Simulation summary

compound	space group	system	method	remark	result
SnGe5Se5Te	P3m1	neutral Te vacancy, 48-atom cell, from the pure elements	hybrid DFT (HSE06)	doubtful: it includes the strain energy of another functional's geometry	formation energy 1.85 eV
Hf6TiMoC6N2	Imm2	-	PET-OMat-S (machine-learned potential)	-	volume 11.8 Å³ per atom
AlIn3P3As	R3m	Ge_As (next to 4 In), site fraction 1/6	r2SCAN+D3(BJ)	-	calculated widest gap near the Fermi level 0.731 eV; calculated gap between filled and empty levels 0.000 eV
MnTi6P2	P-62m	-	PBEsol+DMFT	-	largest lasting moment of a d shell in the paramagnet 0.345 μB; largest instantaneous moment of a d shell 1.948 μB; mass enhancement of the quasiparticles 1.266
SnGaTe	R-3m	-	HSE06+D3(BJ)	doubtful: it includes the strain energy of another functional's geometry	formation energy -0.18 eV per atom
InHg2CsSe4	I222	(100) facet, 13.7 Å thick layer	hybrid DFT (HSE06)	-	calculated smallest direct gap 2.677 eV
InGaAl4As6	Cm	-	r2SCAN-L	doubtful: it includes the strain energy of another functional's geometry	energy of mixing from InAl2As3 and GaAl2As3 in the Imm2 structure 3.662 meV/atom
Au2InSb	P4/mmm	Ge_Sb, site fraction 1/8	DFT (r2SCAN)	-	lattice constant a 3.997 Å; lattice constant c 5.702 Å; mean distance from the doped site to its 6 nearest neighbours 2.728 Å; change in volume per atom -1.097 %